Computed values

1. Co4Ni7Cu (P-3m1): r2SCAN meta-GGA formation energy 0.0 eV per atom
2. tetragonal ordered GaAs0.5P0.5 (P-4m2): HSE06 hybrid DFT volume 22 Å³ per atom
3. orthorhombic Nd3BiO4Cl4 (Pmm2), temperature: 300, mass of: Bi, mass: 90.0: Boltzmann equation in r2SCAN, with Bi's mass set to 90 mean lattice thermal conductivity at 300 K by the Boltzmann equation in r2SCAN, with one element's mass changed 4.21 W/(m K), lattice thermal conductivity in its best direction at 300 K by the Boltzmann equation in r2SCAN, with one element's mass changed 6.23 W/(m K), lattice thermal conductivity in its worst direction at 300 K by the Boltzmann equation in r2SCAN, with one element's mass changed 1.35 W/(m K), ratio of the best direction's lattice thermal conductivity to the worst's at 300 K by the Boltzmann equation in r2SCAN, with one element's mass changed 4.60, mean lattice thermal conductivity with one isotope of each element at 300 K by the Boltzmann equation in r2SCAN, with one element's mass changed 4.26 W/(m K), mean width of the phonons, as a share of their frequency, at 300 K by the Boltzmann equation in r2SCAN, with one element's mass changed 1.76 %
4. SrRh3As2 (Imma): r2SCAN meta-GGA root-mean-square Fermi velocity 2.72 10⁵ m/s, plasma frequency along a 3.04 eV, plasma frequency along b 2.41 eV, plasma frequency along c 1.81 eV
5. La3Al2O7 (I4/mmm): r2SCAN meta-GGA contrast of the reflectance between polarisations at 633 nm 8 points, redness a* less yellowness b* 13.7
6. orthorhombic Ca5Bi6O8Cl12(114) surface (Immm): r2SCAN meta-GGA surface energy 0.5 J/m²
7. orthorhombic PbMg2O4 (Pbam): HSE06 hybrid DFT calculated least direct gap 2.85 eV
8. triclinic Li3Ti2V3O10 (P1), temperature: 300: Boltzmann equation in r2SCAN+U mean width of the phonons, as a share of their frequency, at 300 K by the Boltzmann equation in r2SCAN+U 8.08 %